hexagonal GeO₂ / r2SCAN meta-GGA / lattice constant a: 4.989 Å / cell parameter along the c axis: 5.681 Å / D_calc: 4.257 g/cm³ / average nearest-neighbour interatomic distance: 1.746 Å / minimum atomic pair distance r_min: 1.746 Å; vs lab value: a = 4.985, c = 5.648 Å (trigonal), density = 4.228 g/cm³ (hexagonal, α-quartz type)
Co₂NiSi₆(112̄0) surface (space group P3̄m1, No. 164), film 5.7 angstroms in thickness / DFT (PBE) / work function φ: 4.8 eV
ordered Hf₀.₅Zr₀.₅O₂ (space group I4₁/a, No. 88) / HSE06@PBE / calculated widest gap in the density of states around E_F: 6.298 eV / calculated highest occupied to lowest unoccupied eigenvalue gap: 6.298 eV
alpha-MoSi2 (space group I4/mmm), (001) surface, 11.8 Å film / DFT (PBE) / DOS near E_F (about ±0.2 eV): 0.355 states/eV per atom
C49 HfSi₂, germanium-on-silicon substitution (next to 4 Hf and 4 Si), 5% Ge-doped / PBE+rVV10L / DOS near E_F (about ±0.4 eV): 0.254 states/eV per atom
ordered Hf₀.₅Ti₀.₅O₂ (space group P2₁/m, No. 11), neutral interstitial hydrogen atom, calculated in a cell of 24 atoms / DFT (PBE) / maximum host-atom displacement Δr_max: 0.234 Å
fcc Ag(001) surface, film 8.1 angstroms in thickness / PET-OMAD-S (machine-learned potential) / surface energy σ: 1.2 J/m²; vs lab value: Ag (Fm-3m): mean surface energy = 1.12 J/m² (at the melting point)
PbHgS₂ (space group R3m, No. 160) / rev-vdW-DF2 / formation energy: -0.3 eV atom⁻¹